First-principles data

Task: estimate the MACE-MPA-0 (machine-learned potential) result for the (110) NbMoCr2C2 surface (space group P4mm, No. 99) (thickness t = 4.3 Å).
Answer: γ_surf 2.12 J/m2

Q: What does HSE06 give for a neutral Ge-on-Sn antisite in Nb3Mo3SnGe (space group R3) (32-atom cell, from the pure elements) (remark: doubtful: it includes the strain energy of another functional's geometry)?
A: The formation energy E_f is -0.69 eV.

Task: estimate the r2SCAN result for a neutral Ga vacancy in Fe6Ga2B (space group P31m) (27-atom cell) (remark: doubtful).
Answer: net spin magnetic moment per cell 46.46 μ_B

Q: What does PET-MAD-S 1.6 (machine-learned potential) give for V_Hf (q = 0) (next to 6 Hf, 2 Ir and 6 Zn) in Hf4IrZn3 (space group Pmmm, No. 47) (32-atom supercell, referenced to the pure elements)?
A: The formation energy E_f is 1.17 eV.

Q: What does r2SCAN+SOC give for the (110) B19 WIr surface (thickness t = 10.5 Å)?
A: The vacuum work function is 4.63 eV.

Task: estimate the HSE06 result for B_i (q = 0) in V-phase Sc2AlSi2 (30-atom supercell, referenced to the pure elements) (remark: doubtful: it includes the strain energy of another functional's geometry).
Answer: formation energy E_f 1.01 eV

Task: estimate the SOGGA result for N substituting for O (site 3 of 3) in La2CrO6 (space group C2/c) (1 in 24).
Answer: net spin magnetic moment per cell 1 μ_B and maximum local spin moment 0.529 μ_B

Task: estimate the PBEsol+DMFT result for the (010) NiSnSb surface (space group Pmn21, No. 31) (thickness t = 10.9 Å).
Answer: highest long-lived on-site d-electron moment in the paramagnetic (PM) phase 0.070 μ_B, maximum instantaneous local moment of a d shell 0.969 μ_B and quasiparticle mass enhancement 1.106

Q: What does r2SCAN give for U3RuRh2Sn3 (space group P-6)?
A: The net magnetization is 0.71 Bohr magnetons per atom.

Q: What does PET-MAD-S 1.6 (machine-learned potential) give for Au_i (q = 0) in Mg3Y3PdAuCu (space group P3, No. 143) (27-atom supercell, referenced to the pure elements)?
A: The formation energy E_f is -0.18 eV.

Task: estimate the r2SCAN result for N_P (q = 0) in B3N2P (space group C222, No. 21) (24-atom supercell, referenced to the pure elements).
Answer: formation energy E_f -2.56 eV

Q: What does rVV10 give for V_Se (q = 0) (site 7 of 7) in ordered HfSe1.75Te0.25 (space group P3m1, No. 156) (36 atoms/cell)?
A: The density of states within about 0.4 eV of the Fermi energy is 0.345 states/eV per atom.